{"formula": "La2CoRu", "sg": "P21/m", "xc": "r2SCAN", "density of states at the Fermi level [per eV per atom]": 0.67}
{"formula": "SrPuIrO6", "sg": "P-31c", "xc": "r2SCAN+U", "E_above_hull [meV per atom]": 83, "D_calc [g/cm3]": 7.53}
{"formula": "Sc4RhIr2Ga", "sg": "R-3m", "xc": "r2SCAN", "dip position in the reflection spectrum [nm]": 440, "dip reflectance [%]": 31}
{"formula": "ordered CaAuIn1.5Al0.5", "sg": "Cm", "xc": "r2SCAN", "remark": "metallic, and in good metals electrons carry most of the heat", "B/G": 1.75, "longitudinal sound velocity vL [km/s]": 3.91, "transverse sound velocity [km/s]": 2.22, "average elastic wave velocity vm [km/s]": 2.47, "Debye characteristic temperature [K]": 260, "minimum lattice thermal conductivity [W/m·K]": 0.58}
{"formula": "K6NiBr8", "sg": "Fm-3m", "xc": "r2SCAN+U+rVV10", "E_above_hull [meV per atom]": 38, "D_calc [g/cm3]": 2.92}
{"formula": "SrYSi4N7", "sg": "P63mc", "xc": "GW (G0W0 from r2SCAN)", "computed lowest direct bandgap [eV]": 4.94, "Z(VBM)": 0.79, "quasiparticle renormalization factor Z at the CBM": 0.83, "computed E_gap with SO coupling [eV]": 4.79, "computed min. direct gap (incl. SOC) [eV]": 4.94}
{"formula": "SrPtSn2", "sg": "Cmcm", "xc": "r2SCAN", "remark": "metallic, and in good metals electrons carry most of the heat", "B/G": 2.70, "longitudinal sound velocity vL [km/s]": 3.54, "transverse sound velocity [km/s]": 1.76, "average elastic wave velocity vm [km/s]": 1.98, "Debye characteristic temperature [K]": 198, "minimum lattice thermal conductivity [W/m·K]": 0.44}
{"formula": "Sr3Mg2Ag4", "sg": "C2/m", "xc": "r2SCAN", "L* value": 89, "colour parameter a*": -1, "b* (CIELAB color)": 2, "C* value in CIELAB color space": 2}
{"formula": "CaInSb", "sg": "Cmcm", "xc": "r2SCAN+rVV10", "rigidity modulus [GPa]": 27.6, "Young's modulus of elasticity [GPa]": 68.4, "Poisson ratio": 0.24, "D_calc [g/cm3]": 4.99, "B [GPa]": 43.8, "universal anisotropy": 0.11}
{"formula": "Sc2WO6", "sg": "P42/mnm", "xc": "r2SCAN", "effective mass of electrons in the (001) plane [m0]": 4.8, "me* along c [m0]": 1.2}
{"formula": "SrFePuO5", "sg": "C2/c", "xc": "HSE06", "maximum absolute local magnetic moment on Fe (atomic-sphere integration) [μ_B]": 3.79, "maximum absolute local magnetic moment on Pu (atomic-sphere integration) [μ_B]": 2.84, "maximum absolute local magnetic moment on O (atomic-sphere integration) [μ_B]": 0.17}
{"formula": "ordered Ga0.125Al0.875N", "sg": "Cm", "xc": "r2SCAN", "energy separation ΔE to the next valence band [eV]": 0.06}